Calculated properties

LuCu2Tl (Fm-3m) / PET-OMAD-S (machine-learned potential) / average volume per atom 17.3 Å^3/atom
LaLu2O6Y (Pm, monoclinic), +1% uniaxial strain along [100] / PET-OMAD-S (machine-learned potential) / average volume per atom 13.9 Å^3/atom